Relaxed structures from a DFT study of these cases:
- a 2-atom Rh cluster on bare monoclinic ZrO2(-111)
- a single Rh adatom on bare monoclinic ZrO2(-111)
- a 3-atom Rh cluster on bare monoclinic ZrO2(-111)
- a 4-atom Rh cluster on bare monoclinic ZrO2(-111)
- a 5-atom Rh cluster on bare monoclinic ZrO2(-111)
- a 6-atom Rh cluster on bare monoclinic ZrO2(-111)

They can include metastable forms and reference structures, such as a clean host or a free molecule. Learned potentials proposed many of the starting structures, and made any amorphous part.

A slab (O72RhZr36, net moment 1 μB), relaxed in r2SCAN+rVV10 with the first 36 atoms held:
109
Lattice="11.9703 0 0 -4.9808 11.1149 0 0 0 27.3" pbc="T T F"
O 8.003 3.232 2
O 2.352 6.937 2
O -3.298 10.642 2
O 10.682 0.442 2.446
O 5.032 4.147 2.446
O -0.619 7.852 2.446
O 4.436 0.532 2.537
O -1.214 4.237 2.537
O 5.106 7.942 2.537
O 8.232 0.659 2.926
Zr 9.528 2.347 2.899
O 2.582 4.364 2.926
Zr 3.877 6.052 2.899
O -3.069 8.069 2.926
Zr -1.773 9.757 2.899
O 1.8 2.027 3.142
O 8.12 5.732 3.142
O 2.47 9.437 3.142
Zr 3.832 2.599 3.155
Zr -1.819 6.304 3.155
Zr 4.501 10.009 3.155
Zr 6.307 0.128 3.431
Zr 0.589 0.353 3.428
Zr 0.657 3.833 3.431
Zr 6.909 4.058 3.428
Zr 6.976 7.538 3.431
Zr 1.258 7.762 3.428
O 5.876 2.143 3.948
O 0.226 5.848 3.948
O 6.546 9.553 3.948
O -0.562 2.257 4.149
O 5.758 5.962 4.149
O 0.108 9.667 4.149
O 8.593 3.098 4.498
O 2.943 6.803 4.498
O -2.708 10.508 4.498
O 3.769 2.942 5.14
O -1.891 6.635 5.131
O 4.437 10.346 5.142
O 6.694 0.21 5.513
O 1.04 3.898 5.51
O 7.356 7.619 5.503
O 0.244 0.303 5.729
O 6.564 4.003 5.733
O 0.912 7.717 5.723
Zr -0.106 5.774 6.05
Zr 6.205 9.476 6.048
Zr 5.54 2.07 6.056
O 4.257 0.47 6.229
O 4.932 7.878 6.245
Zr -0.28 2.283 6.294
O -1.383 4.171 6.273
Zr 6.048 5.989 6.292
Zr 0.392 9.695 6.285
Zr 8.617 3.596 6.518
Zr 2.966 7.301 6.518
Zr -2.683 11.005 6.502
O 9.722 1.718 6.559
O 4.093 5.426 6.579
O -1.579 9.143 6.56
Zr -2.857 7.539 6.745
Zr 8.449 0.12 6.764
Zr 2.813 3.838 6.764
O 1.775 1.885 7.092
O 8.097 5.59 7.079
O 2.451 9.293 7.078
O 7.299 1.976 7.31
O 1.656 5.685 7.253
O -4.017 9.38 7.296
O -1.086 6.741 7.616
O 4.579 2.96 7.667
O 5.255 10.393 7.672
O 6.028 6.408 8.34
O 0.392 10.117 8.324
O -0.318 2.589 8.364
O -2.443 11.021 8.632
O 8.908 3.625 8.664
O 3.237 7.338 8.676
O 8.112 0.028 8.868
O 2.466 3.721 8.854
O -3.201 7.44 8.854
Zr 1.451 1.767 9.331
Zr 7.69 2.046 9.393
Zr 7.733 5.523 9.396
Zr 1.957 5.801 9.397
Zr 2.097 9.223 9.388
Zr -3.636 9.461 9.38
O -0.035 5.189 9.498
Zr -1.185 6.972 9.613
Zr 4.535 3.24 9.686
Zr 5.172 10.688 9.663
O 0.238 0.149 9.825
O 5.765 1.486 9.846
O 6.567 3.834 9.756
O 0.848 7.549 9.778
O 6.397 8.913 9.801
Zr -1.2 3.538 9.901
Zr 5.117 7.226 9.927
Zr -0.528 10.895 9.919
O 3.32 1.621 10.332
O 9.561 1.643 10.297
O -1.773 9.067 10.272
O 3.921 5.349 10.356
O -2.354 5.439 10.399
O 3.976 9.154 10.383
O 6.67 6.391 10.822
O 1.023 10.07 10.82
O 0.47 2.833 10.852
Rh 2.293 4.026 11.121

A slab (O72RhZr36, net moment 1 μB), relaxed in r2SCAN+rVV10 with the first 36 atoms held:
109
Lattice="11.9703 0 0 -4.9808 11.1149 0 0 0 27.3" pbc="T T F"
O 8.003 3.232 2
O 2.352 6.937 2
O -3.298 10.642 2
O 10.682 0.442 2.446
O 5.032 4.147 2.446
O -0.619 7.852 2.446
O 4.436 0.532 2.537
O -1.214 4.237 2.537
O 5.106 7.942 2.537
O 8.232 0.659 2.926
Zr 9.528 2.347 2.899
O 2.582 4.364 2.926
Zr 3.877 6.052 2.899
O -3.069 8.069 2.926
Zr -1.773 9.757 2.899
O 1.8 2.027 3.142
O 8.12 5.732 3.142
O 2.47 9.437 3.142
Zr 3.832 2.599 3.155
Zr -1.819 6.304 3.155
Zr 4.501 10.009 3.155
Zr 6.307 0.128 3.431
Zr 0.589 0.353 3.428
Zr 0.657 3.833 3.431
Zr 6.909 4.058 3.428
Zr 6.976 7.538 3.431
Zr 1.258 7.762 3.428
O 5.876 2.143 3.948
O 0.226 5.848 3.948
O 6.546 9.553 3.948
O -0.562 2.257 4.149
O 5.758 5.962 4.149
O 0.108 9.667 4.149
O 8.593 3.098 4.498
O 2.943 6.803 4.498
O -2.708 10.508 4.498
O 3.772 2.948 5.135
O -1.885 6.647 5.134
O 4.44 10.352 5.141
O 6.694 0.206 5.51
O 1.038 3.906 5.509
O 7.361 7.625 5.506
O 0.243 0.303 5.73
O 6.563 4.005 5.73
O 0.91 7.716 5.728
Zr 5.538 2.068 6.046
Zr 6.208 9.475 6.047
Zr -0.103 5.775 6.054
O 4.255 0.47 6.218
O 4.925 7.88 6.228
Zr -0.283 2.285 6.295
O -1.389 4.171 6.252
Zr 6.047 5.995 6.285
Zr 0.391 9.696 6.288
Zr 8.615 3.599 6.51
Zr 2.962 7.298 6.526
Zr -2.683 11.014 6.506
O 9.72 1.716 6.566
O 4.095 5.428 6.592
O -1.572 9.144 6.585
Zr 8.448 0.117 6.762
Zr 2.8 3.843 6.752
Zr -2.851 7.538 6.754
O 1.778 1.891 7.081
O 8.103 5.592 7.069
O 2.445 9.29 7.086
O 7.289 1.971 7.299
O 1.652 5.688 7.271
O -4.009 9.395 7.3
O -1.087 6.703 7.638
O 4.576 2.957 7.658
O 5.249 10.377 7.671
O -0.313 2.626 8.348
O 6.067 6.477 8.311
O 0.396 10.152 8.325
O 8.888 3.618 8.65
O 3.248 7.336 8.681
O -2.42 11.059 8.652
O 2.468 3.733 8.836
O 8.113 0.034 8.864
O -3.19 7.458 8.857
Zr 1.453 1.812 9.346
Zr 7.66 2.045 9.374
Zr 7.737 5.538 9.375
Zr 2.051 5.735 9.428
Zr 2.088 9.216 9.384
Zr -3.624 9.481 9.38
O 0.01 5.169 9.529
Zr 4.51 3.29 9.644
Zr -1.163 6.985 9.633
O 6.548 3.85 9.69
O 0.872 7.54 9.726
Zr 5.177 10.687 9.656
O 0.235 0.167 9.786
O 6.414 8.933 9.821
O 5.748 1.51 9.859
Zr -1.274 3.497 9.894
Zr 5.129 7.237 9.903
Zr -0.523 10.934 9.92
O 3.989 5.324 10.242
O 9.538 1.659 10.297
O -1.762 9.081 10.273
O 3.303 1.739 10.367
O -2.357 5.437 10.357
O 3.978 9.157 10.374
O 0.406 2.764 10.839
O 6.673 6.386 10.807
O 1.005 10.068 10.817
Rh 0.704 4.787 11.496

A slab (O72RhZr36, net moment 1 μB), relaxed in r2SCAN+rVV10 with the first 36 atoms held:
109
Lattice="11.9703 0 0 -4.9808 11.1149 0 0 0 27.3" pbc="T T F"
O 8.003 3.232 2
O 2.352 6.937 2
O -3.298 10.642 2
O 10.682 0.442 2.446
O 5.032 4.147 2.446
O -0.619 7.852 2.446
O 4.436 0.532 2.537
O -1.214 4.237 2.537
O 5.106 7.942 2.537
O 8.232 0.659 2.926
Zr 9.528 2.347 2.899
O 2.582 4.364 2.926
Zr 3.877 6.052 2.899
O -3.069 8.069 2.926
Zr -1.773 9.757 2.899
O 1.8 2.027 3.142
O 8.12 5.732 3.142
O 2.47 9.437 3.142
Zr 3.832 2.599 3.155
Zr -1.819 6.304 3.155
Zr 4.501 10.009 3.155
Zr 6.307 0.128 3.431
Zr 0.589 0.353 3.428
Zr 0.657 3.833 3.431
Zr 6.909 4.058 3.428
Zr 6.976 7.538 3.431
Zr 1.258 7.762 3.428
O 5.876 2.143 3.948
O 0.226 5.848 3.948
O 6.546 9.553 3.948
O -0.562 2.257 4.149
O 5.758 5.962 4.149
O 0.108 9.667 4.149
O 8.593 3.098 4.498
O 2.943 6.803 4.498
O -2.708 10.508 4.498
O 3.781 2.985 5.128
O -1.865 6.684 5.135
O 4.451 10.384 5.141
O 6.7 0.213 5.51
O 1.044 3.924 5.51
O 7.369 7.633 5.508
O 0.24 0.306 5.74
O 6.561 4.014 5.742
O 0.916 7.724 5.736
Zr -0.106 5.776 6.047
O 4.243 0.467 6.145
Zr 5.538 2.072 6.061
Zr 6.212 9.483 6.051
O -1.403 4.183 6.179
O 4.914 7.886 6.157
Zr -0.277 2.301 6.29
Zr 6.042 6.003 6.292
Zr 0.395 9.715 6.286
Zr 8.615 3.602 6.51
Zr 2.972 7.33 6.512
Zr -2.679 11.032 6.516
O 9.75 1.727 6.623
O -1.548 9.142 6.634
O 4.11 5.434 6.655
Zr -2.843 7.555 6.743
Zr 8.449 0.137 6.764
Zr 2.807 3.828 6.754
O 1.769 1.9 7.066
O 8.116 5.607 7.05
O 2.446 9.314 7.079
O 7.308 1.976 7.283
O 1.655 5.702 7.284
O -4.001 9.395 7.299
O 4.486 2.851 7.65
O -1.091 6.637 7.666
O 5.23 10.331 7.685
O -0.233 2.856 8.307
O 6.137 6.658 8.286
O 0.449 10.326 8.296
O 3.295 7.378 8.648
O -2.386 11.066 8.649
O 8.953 3.678 8.656
O 8.127 0.087 8.877
O 2.453 3.786 8.867
O -3.169 7.473 8.86
O 6.454 3.932 9.142
Zr 7.839 5.549 9.282
Zr 1.443 1.855 9.364
Zr 7.705 2.11 9.394
Zr 2.031 5.804 9.358
Zr 2.122 9.298 9.369
Zr -3.606 9.489 9.375
O 0.226 0.173 9.621
Zr -1.117 7.039 9.643
O 0.899 7.626 9.578
Zr 4.476 3.347 9.661
Zr 5.195 10.733 9.662
Zr -1.166 3.571 9.921
O 0.135 5.287 9.937
Zr 5.13 7.271 9.873
Zr -0.503 11.007 9.907
O 5.808 1.627 10.023
O 6.474 8.931 9.991
O 9.621 1.67 10.244
O 3.309 1.748 10.347
O 3.878 5.437 10.265
O -2.312 5.493 10.349
O -1.723 9.104 10.257
O 3.995 9.174 10.352
O 0.36 2.67 10.805
O 6.605 6.171 10.816
O 1.012 10.094 10.799
Rh 6.553 4.032 11.256

A slab (O72RhZr36, net moment 1 μB), relaxed in r2SCAN+rVV10 with the first 36 atoms held:
109
Lattice="11.9703 0 0 -4.9808 11.1149 0 0 0 27.3" pbc="T T F"
O 8.003 3.232 2
O 2.352 6.937 2
O -3.298 10.642 2
O 10.682 0.442 2.446
O 5.032 4.147 2.446
O -0.619 7.852 2.446
O 4.436 0.532 2.537
O -1.214 4.237 2.537
O 5.106 7.942 2.537
O 8.232 0.659 2.926
Zr 9.528 2.347 2.899
O 2.582 4.364 2.926
Zr 3.877 6.052 2.899
O -3.069 8.069 2.926
Zr -1.773 9.757 2.899
O 1.8 2.027 3.142
O 8.12 5.732 3.142
O 2.47 9.437 3.142
Zr 3.832 2.599 3.155
Zr -1.819 6.304 3.155
Zr 4.501 10.009 3.155
Zr 6.307 0.128 3.431
Zr 0.589 0.353 3.428
Zr 0.657 3.833 3.431
Zr 6.909 4.058 3.428
Zr 6.976 7.538 3.431
Zr 1.258 7.762 3.428
O 5.876 2.143 3.948
O 0.226 5.848 3.948
O 6.546 9.553 3.948
O -0.562 2.257 4.149
O 5.758 5.962 4.149
O 0.108 9.667 4.149
O 8.593 3.098 4.498
O 2.943 6.803 4.498
O -2.708 10.508 4.498
O 3.786 2.979 5.135
O -1.868 6.681 5.141
O 4.45 10.395 5.129
O 6.695 0.219 5.511
O 1.049 3.927 5.509
O 7.369 7.623 5.511
O 0.24 0.308 5.743
O 6.565 4.018 5.738
O 0.91 7.715 5.741
Zr 5.545 2.069 6.048
Zr -0.109 5.778 6.051
O 4.912 7.877 6.15
Zr 6.207 9.482 6.061
O 4.247 0.477 6.181
O -1.406 4.181 6.158
Zr -0.277 2.298 6.292
Zr 6.047 6.009 6.287
Zr 0.394 9.71 6.291
Zr 8.622 3.624 6.512
Zr 2.97 7.326 6.517
Zr -2.686 11.011 6.511
O 4.101 5.435 6.631
O -1.55 9.137 6.625
O 9.76 1.728 6.655
Zr 2.807 3.85 6.743
Zr 8.458 0.123 6.756
Zr -2.852 7.547 6.765
O 1.795 1.9 7.052
O 8.099 5.608 7.077
O 2.439 9.309 7.067
O 7.305 1.995 7.287
O 1.649 5.689 7.3
O -3.994 9.387 7.285
O 4.561 2.933 7.667
O -1.09 6.626 7.686
O 5.159 10.267 7.652
O -0.186 2.947 8.287
O 6.097 6.608 8.297
O 0.433 10.261 8.31
O 8.943 3.671 8.65
O 3.264 7.36 8.651
O -2.351 11.085 8.659
O 8.103 0.077 8.871
O 2.478 3.766 8.86
O -3.176 7.494 8.878
O 0.134 0.223 9.165
Zr 1.52 1.844 9.285
Zr 7.681 2.097 9.362
Zr 7.771 5.588 9.371
Zr 2.043 5.782 9.377
Zr 2.11 9.262 9.367
Zr -3.597 9.516 9.398
Zr 4.532 3.333 9.644
O 6.549 3.916 9.588
O 0.894 7.581 9.623
Zr -1.127 7.025 9.663
Zr 5.142 10.75 9.664
O 5.784 1.578 9.938
Zr -1.192 3.565 9.874
Zr 5.146 7.299 9.906
Zr -0.498 10.98 9.923
O 0.153 5.224 9.989
O 6.468 9.023 10.001
O -1.681 9.076 10.244
O 9.528 1.729 10.269
O 3.923 5.394 10.261
O 3.337 1.789 10.353
O -2.326 5.467 10.355
O 3.975 9.156 10.354
O 0.287 2.474 10.818
O 6.661 6.385 10.8
O 1.025 10.075 10.807
Rh 0.245 0.337 11.265

A slab (O72RhZr36, net moment 1 μB), relaxed in r2SCAN+rVV10 with the first 36 atoms held:
109
Lattice="11.9703 0 0 -4.9808 11.1149 0 0 0 27.3" pbc="T T F"
O 8.003 3.232 2
O 2.352 6.937 2
O -3.298 10.642 2
O 10.682 0.442 2.446
O 5.032 4.147 2.446
O -0.619 7.852 2.446
O 4.436 0.532 2.537
O -1.214 4.237 2.537
O 5.106 7.942 2.537
O 8.232 0.659 2.926
Zr 9.528 2.347 2.899
O 2.582 4.364 2.926
Zr 3.877 6.052 2.899
O -3.069 8.069 2.926
Zr -1.773 9.757 2.899
O 1.8 2.027 3.142
O 8.12 5.732 3.142
O 2.47 9.437 3.142
Zr 3.832 2.599 3.155
Zr -1.819 6.304 3.155
Zr 4.501 10.009 3.155
Zr 6.307 0.128 3.431
Zr 0.589 0.353 3.428
Zr 0.657 3.833 3.431
Zr 6.909 4.058 3.428
Zr 6.976 7.538 3.431
Zr 1.258 7.762 3.428
O 5.876 2.143 3.948
O 0.226 5.848 3.948
O 6.546 9.553 3.948
O -0.562 2.257 4.149
O 5.758 5.962 4.149
O 0.108 9.667 4.149
O 8.593 3.098 4.498
O 2.943 6.803 4.498
O -2.708 10.508 4.498
O 3.758 2.953 5.144
O -1.879 6.651 5.14
O 4.451 10.376 5.136
O 6.691 0.212 5.51
O 1.052 3.913 5.52
O 7.36 7.616 5.511
O 6.57 4.016 5.727
O 0.901 7.704 5.744
O 0.259 0.319 5.751
Zr 5.536 2.077 6.037
Zr 6.207 9.473 6.046
Zr -0.092 5.763 6.062
O 4.253 0.469 6.222
O -1.398 4.173 6.201
O 4.921 7.888 6.219
Zr -0.268 2.301 6.297
Zr 6.031 6 6.305
Zr 0.389 9.694 6.287
Zr 8.617 3.607 6.505
Zr 2.948 7.295 6.516
Zr -2.679 11.019 6.524
O 9.75 1.727 6.624
O 4.075 5.434 6.557
O -1.575 9.122 6.591
Zr 8.447 0.131 6.746
Zr -2.855 7.525 6.749
Zr 2.811 3.857 6.814
O 1.792 1.911 7.14
O 8.085 5.588 7.095
O 2.451 9.302 7.06
O 7.305 1.99 7.291
O 1.639 5.672 7.326
O -4.018 9.374 7.296
O 4.607 2.995 7.625
O -1.119 6.619 7.674
O 5.241 10.359 7.663
O -0.242 2.846 8.326
O 6.021 6.433 8.34
O 0.387 10.13 8.311
O 3.287 7.324 8.622
O -2.406 10.998 8.64
O 8.865 3.651 8.658
O 8.121 0.048 8.843
O -3.225 7.442 8.87
O 2.577 3.825 8.994
Zr 1.426 1.842 9.403
Zr 7.723 2.047 9.386
Zr 7.729 5.518 9.366
Zr 2.095 9.248 9.361
Zr -3.64 9.46 9.365
Zr 2.013 5.836 9.537
Zr -1.173 6.996 9.646
O 0.85 7.591 9.565
Zr 5.18 10.741 9.635
O 0.228 0.18 9.65
O 5.783 1.385 9.738
Zr 4.56 3.041 9.656
Zr -1.186 3.57 9.921
Zr 5.03 7.367 9.918
O 6.413 8.964 9.912
Zr -0.554 10.848 9.919
O 6.661 3.757 10.037
O 0.077 5.269 9.965
O 9.585 1.661 10.26
O -1.773 9.034 10.285
O 3.965 9.228 10.342
O 3.289 1.589 10.395
O -2.386 5.452 10.355
O 0.333 2.679 10.82
O 6.606 6.369 10.831
O 1.003 10.018 10.814
O 3.402 6.247 10.965
Rh 4.989 4.955 11.144

A slab (O72RhZr36, net moment 1 μB), relaxed in PBEsol with the first 36 atoms held:
109
Lattice="11.9703 0 0 -4.9808 11.1149 0 0 0 27.3" pbc="T T F"
O 8.003 3.232 2
O 2.352 6.937 2
O -3.298 10.642 2
O 10.682 0.442 2.446
O 5.032 4.147 2.446
O -0.619 7.852 2.446
O 4.436 0.532 2.537
O -1.214 4.237 2.537
O 5.106 7.942 2.537
O 8.232 0.659 2.926
Zr 9.528 2.347 2.899
O 2.582 4.364 2.926
Zr 3.877 6.052 2.899
O -3.069 8.069 2.926
Zr -1.773 9.757 2.899
O 1.8 2.027 3.142
O 8.12 5.732 3.142
O 2.47 9.437 3.142
Zr 3.832 2.599 3.155
Zr -1.819 6.304 3.155
Zr 4.501 10.009 3.155
Zr 6.307 0.128 3.431
Zr 0.589 0.353 3.428
Zr 0.657 3.833 3.431
Zr 6.909 4.058 3.428
Zr 6.976 7.538 3.431
Zr 1.258 7.762 3.428
O 5.876 2.143 3.948
O 0.226 5.848 3.948
O 6.546 9.553 3.948
O -0.562 2.257 4.149
O 5.758 5.962 4.149
O 0.108 9.667 4.149
O 8.593 3.098 4.498
O 2.943 6.803 4.498
O -2.708 10.508 4.498
O 3.776 2.973 5.122
O -1.869 6.674 5.129
O 4.446 10.373 5.136
O 6.694 0.211 5.503
O 1.039 3.922 5.503
O 7.363 7.631 5.501
O 0.24 0.302 5.73
O 6.561 4.01 5.731
O 0.916 7.721 5.725
Zr 5.532 2.065 6.046
Zr -0.112 5.767 6.033
Zr 6.206 9.476 6.036
O 4.24 0.463 6.146
O -1.406 4.179 6.178
O 4.912 7.882 6.16
Zr -0.277 2.299 6.277
Zr 6.042 6.001 6.28
Zr 0.395 9.714 6.273
Zr 8.607 3.596 6.502
Zr 2.964 7.324 6.503
Zr -2.686 11.027 6.509
O 9.747 1.724 6.604
O 4.105 5.433 6.636
O -1.551 9.14 6.618
Zr 2.806 3.829 6.746
Zr -2.844 7.556 6.736
Zr 8.448 0.139 6.758
O 8.111 5.603 7.037
O 1.764 1.896 7.054
O 2.439 9.311 7.069
O 7.307 1.97 7.267
O 1.654 5.699 7.267
O -4.002 9.389 7.284
O 4.484 2.86 7.628
O -1.093 6.644 7.644
O 5.228 10.338 7.663
O -0.238 2.846 8.289
O 6.131 6.641 8.273
O 0.446 10.324 8.28
O 8.947 3.671 8.639
O 3.286 7.374 8.635
O -2.398 11.06 8.636
O 2.444 3.779 8.848
O -3.177 7.464 8.843
O 8.12 0.079 8.86
O 6.451 3.912 9.104
Zr 1.434 1.843 9.339
Zr 7.836 5.536 9.257
Zr 2.025 5.799 9.336
Zr 2.114 9.288 9.346
Zr 7.705 2.104 9.373
Zr -3.61 9.482 9.354
O 0.222 0.159 9.613
Zr 4.467 3.34 9.633
Zr -1.123 7.029 9.615
O 0.894 7.615 9.563
Zr 5.19 10.722 9.635
Zr 5.12 7.261 9.847
Zr -1.169 3.561 9.895
O 0.129 5.28 9.913
Zr -0.506 10.999 9.882
O 5.805 1.629 10.014
O 6.467 8.917 9.964
O 9.621 1.662 10.211
O 3.87 5.43 10.233
O -1.727 9.096 10.224
O 3.307 1.741 10.306
O -2.311 5.484 10.314
O 3.993 9.166 10.318
O 0.352 2.658 10.777
O 6.588 6.151 10.8
O 1.002 10.085 10.772
Rh 6.545 4.05 11.174

A slab (O72RhZr36, net moment 1 μB), relaxed in rev-vdW-DF2 with the first 36 atoms held:
109
Lattice="11.9703 0 0 -4.9808 11.1149 0 0 0 27.3" pbc="T T F"
O 8.003 3.232 2
O 2.352 6.937 2
O -3.298 10.642 2
O 10.682 0.442 2.446
O 5.032 4.147 2.446
O -0.619 7.852 2.446
O 4.436 0.532 2.537
O -1.214 4.237 2.537
O 5.106 7.942 2.537
O 8.232 0.659 2.926
Zr 9.528 2.347 2.899
O 2.582 4.364 2.926
Zr 3.877 6.052 2.899
O -3.069 8.069 2.926
Zr -1.773 9.757 2.899
O 1.8 2.027 3.142
O 8.12 5.732 3.142
O 2.47 9.437 3.142
Zr 3.832 2.599 3.155
Zr -1.819 6.304 3.155
Zr 4.501 10.009 3.155
Zr 6.307 0.128 3.431
Zr 0.589 0.353 3.428
Zr 0.657 3.833 3.431
Zr 6.909 4.058 3.428
Zr 6.976 7.538 3.431
Zr 1.258 7.762 3.428
O 5.876 2.143 3.948
O 0.226 5.848 3.948
O 6.546 9.553 3.948
O -0.562 2.257 4.149
O 5.758 5.962 4.149
O 0.108 9.667 4.149
O 8.593 3.098 4.498
O 2.943 6.803 4.498
O -2.708 10.508 4.498
O 3.775 2.982 5.138
O -1.87 6.682 5.144
O 4.445 10.382 5.151
O 6.702 0.214 5.518
O 1.046 3.925 5.518
O 7.371 7.634 5.517
O 0.912 7.721 5.748
O 0.237 0.302 5.753
O 6.557 4.01 5.754
Zr 5.534 2.07 6.07
Zr -0.109 5.773 6.056
Zr 6.208 9.482 6.059
O 4.238 0.464 6.158
O -1.409 4.18 6.192
O 4.91 7.883 6.172
Zr -0.275 2.303 6.303
Zr 6.044 6.005 6.305
Zr 0.397 9.717 6.299
Zr 8.607 3.593 6.524
Zr 2.964 7.321 6.526
Zr -2.687 11.024 6.531
O 9.748 1.722 6.634
O -1.549 9.137 6.647
O 4.108 5.429 6.666
Zr 8.447 0.132 6.787
Zr 2.807 3.822 6.776
Zr -2.844 7.549 6.765
O 1.765 1.895 7.083
O 8.111 5.602 7.068
O 2.442 9.31 7.098
O 7.3 1.969 7.307
O 1.648 5.696 7.307
O -4.008 9.386 7.324
O 4.486 2.844 7.675
O -1.091 6.628 7.691
O 5.23 10.322 7.711
O -0.242 2.85 8.335
O 6.127 6.647 8.315
O 0.442 10.324 8.324
O 8.952 3.673 8.678
O 3.295 7.374 8.671
O -2.388 11.061 8.671
O 8.123 0.078 8.908
O 2.446 3.777 8.896
O -3.174 7.464 8.89
O 6.445 3.923 9.169
Zr 7.835 5.538 9.311
Zr 1.437 1.847 9.394
Zr 7.704 2.105 9.427
Zr 2.024 5.799 9.388
Zr 2.116 9.291 9.401
Zr -3.611 9.482 9.407
O 0.891 7.62 9.606
O 0.219 0.164 9.655
Zr 4.466 3.338 9.696
Zr -1.125 7.029 9.676
Zr 5.188 10.72 9.697
Zr 5.12 7.258 9.911
Zr -0.511 10.995 9.946
Zr -1.172 3.559 9.961
O 0.133 5.279 9.982
O 6.472 8.916 10.035
O 5.805 1.622 10.067
O 9.617 1.662 10.286
O 3.867 5.431 10.307
O -1.732 9.098 10.302
O 3.302 1.737 10.388
O -2.318 5.481 10.393
O 3.988 9.161 10.397
O 0.359 2.658 10.847
O 1.009 10.082 10.842
O 6.6 6.15 10.864
Rh 6.56 4.021 11.278

A slab (O72Rh2Zr36), relaxed in r2SCAN+rVV10 with the first 36 atoms held:
110
Lattice="11.9703 0 0 -4.9808 11.1149 0 0 0 27.3" pbc="T T F"
O 8.003 3.232 2
O 2.352 6.937 2
O -3.298 10.642 2
O 10.682 0.442 2.446
O 5.032 4.147 2.446
O -0.619 7.852 2.446
O 4.436 0.532 2.537
O -1.214 4.237 2.537
O 5.106 7.942 2.537
O 8.232 0.659 2.926
Zr 9.528 2.347 2.899
O 2.582 4.364 2.926
Zr 3.877 6.052 2.899
O -3.069 8.069 2.926
Zr -1.773 9.757 2.899
O 1.8 2.027 3.142
O 8.12 5.732 3.142
O 2.47 9.437 3.142
Zr 3.832 2.599 3.155
Zr -1.819 6.304 3.155
Zr 4.501 10.009 3.155
Zr 6.307 0.128 3.431
Zr 0.589 0.353 3.428
Zr 0.657 3.833 3.431
Zr 6.909 4.058 3.428
Zr 6.976 7.538 3.431
Zr 1.258 7.762 3.428
O 5.876 2.143 3.948
O 0.226 5.848 3.948
O 6.546 9.553 3.948
O -0.562 2.257 4.149
O 5.758 5.962 4.149
O 0.108 9.667 4.149
O 8.593 3.098 4.498
O 2.943 6.803 4.498
O -2.708 10.508 4.498
O 3.769 2.962 5.13
O -1.872 6.656 5.141
O 4.447 10.376 5.139
O 6.689 0.199 5.516
O 1.045 3.924 5.51
O 7.367 7.622 5.508
O 0.242 0.3 5.74
O 6.56 4.019 5.735
O 0.919 7.719 5.736
Zr -0.103 5.769 6.05
Zr 6.208 9.478 6.049
Zr 5.542 2.077 6.068
O 4.26 0.462 6.241
O -1.395 4.181 6.207
O 4.915 7.886 6.173
Zr -0.269 2.296 6.29
Zr 6.039 6 6.29
Zr 0.393 9.7 6.301
Zr 8.616 3.596 6.511
Zr 2.969 7.326 6.51
Zr -2.686 11.014 6.511
O 9.759 1.724 6.619
O 4.095 5.447 6.63
O -1.579 9.127 6.568
Zr -2.844 7.542 6.744
Zr 8.451 0.14 6.757
Zr 2.809 3.831 6.762
O 1.776 1.889 7.072
O 8.107 5.592 7.068
O 2.445 9.313 7.097
O 7.324 1.99 7.25
O 1.653 5.699 7.3
O -4.015 9.373 7.303
O 4.508 2.938 7.631
O -1.06 6.672 7.676
O 5.239 10.33 7.678
O -0.236 2.822 8.311
O 6.115 6.603 8.303
O 0.346 10.039 8.357
O -2.421 11.021 8.641
O 8.947 3.684 8.682
O 3.263 7.375 8.656
O 8.124 0.051 8.856
O 2.452 3.76 8.888
O -3.168 7.451 8.863
O 6.448 3.9 9.292
Zr 7.842 5.546 9.313
Zr 1.413 1.828 9.367
Zr 7.752 2.072 9.415
Zr 2.037 5.796 9.378
Zr 2.113 9.274 9.39
Zr -3.647 9.451 9.38
O 5.675 1.464 9.502
O 0.219 0.141 9.647
Zr 4.441 3.271 9.678
Zr -1.107 7.014 9.658
Zr 5.183 10.706 9.658
O 0.929 7.608 9.798
Zr -1.165 3.557 9.918
O 0.12 5.256 9.866
Zr 5.115 7.229 9.891
Zr -0.624 10.907 9.904
O 6.454 8.894 9.985
O 9.694 1.623 10.191
O 3.869 5.426 10.278
O -1.767 9.079 10.308
O 3.273 1.679 10.359
O -2.303 5.5 10.38
O 3.979 9.151 10.37
O 0.362 2.668 10.811
O 6.602 6.151 10.827
O 1.06 10.258 10.859
Rh 6.537 3.947 11.266
Rh 6.281 1.363 11.38
